Computed values

Compound & Theory & Remark & Result \\
\hline
PH3* → PH2* + H* on Ir(111) & harmonic transition-state theory on rev-vdW-DF2 & this method missed its lab check on barriers; the saddle is mainly another motion than the bond's breaking & log10 k_fwd (s⁻¹) at 200 °C 9.2; log10 k_fwd (s⁻¹) at 300 °C 9.7; log10 k_fwd (s⁻¹) at 400 °C 10.0; log10 of the reverse reaction rate per site in s⁻¹ at unit coverages and 300 °C 3.5; log₁₀ of the surface reaction probability per collision from the gas phase at 300 °C 0.0 \\
fragmentation of adsorbed SiClN(CH3)2 into N(CH3)2 and SiCl adspecies on Si-terminated Mo3Si(110) & harmonic transition-state theory on optB88-vdW//rev-vdW-DF2 & the same calculation in rev-vdW-DF2 missed its lab check on barriers & log10 k_fwd (s⁻¹) at 200 °C 5.4; log10 k_fwd (s⁻¹) at 300 °C 6.8; log10 k_fwd (s⁻¹) at 400 °C 7.7; log10 of the reverse reaction rate per site in s⁻¹ at unit coverages and 300 °C 9.3 \\
decomposition of adsorbed RuH(PF2)2(PF3) to adsorbed RuH(PF2)2 and adsorbed PF3 on the Ru(0001) surface & harmonic transition-state theory on rev-vdW-DF2 & this method missed its lab check on barriers; only an estimate, as no saddle converged & log10 k_fwd (s⁻¹) at 200 °C -0.9; log10 k_fwd (s⁻¹) at 300 °C 1.5; log10 k_fwd (s⁻¹) at 400 °C 3.3; log10 of the reverse reaction rate per site in s⁻¹ at unit coverages and 300 °C 1.8 \\
the reaction MoO(C2H5)Cl3* → MoO(C2H4)Cl3* + H* on Mo(110) & harmonic transition-state theory on r²SCAN+rVV10//rev-vdW-DF2 & the same calculation in rev-vdW-DF2 missed its lab check on barriers; only an estimate, as no saddle converged & log10 k_fwd (s⁻¹) at 200 °C 13.0; log10 k_fwd (s⁻¹) at 300 °C 13.1; log10 k_fwd (s⁻¹) at 400 °C 13.1; log10 of the reverse reaction rate per site in s⁻¹ at unit coverages and 300 °C 3.6 \\